CaAg2GaF8 in P2/m by DFT-r2SCAN => effective mass of electrons along the crystallographic b axis 4.8 m_e